C11H10Cl2N4OZn (space group Fdd2) / r²SCAN+rVV10 and r²SCAN / strongest infrared line: 3398 cm-1 / strongest infrared line's intensity: 1819 km/mol / total infrared intensity: 7728 km/mol / highest polar longitudinal frequency: 3412 cm-1
RuHoBa2O6 (space group Fm-3m) / r²SCAN and HSE06 / strongest infrared line: 535 cm-1 / strongest infrared line's intensity: 6757 km/mol / total infrared intensity: 12810 km/mol / highest polar longitudinal frequency: 718 cm-1